Calculated properties

HSE06 gives a pair made of a gallium atom occupying an aluminum lattice site and a carbon atom occupying a nitrogen lattice site (Ga_Al–C_N) in wurtzite AlN (charge 0, spin 1/2, about C1 symmetry, nucleus: Al with 3 N at 1.87 to 1.92 Å and 1 C at 1.95 Å, 1.95 Å from the atom with the most spin) (remark: the isotropic part lacks core polarization) a ²⁷Al Fermi contact coupling A_iso of -2.23 MHz and a ²⁷Al anisotropic hyperfine constant b (A∥ = a + 2b) of 6.91 MHz.